Simulation summary

Task: estimate the r2SCAN meta-GGA result for Ga₃Ge₂La₃Rh (P-62m).
Answer: calculated band gap 0.00 eV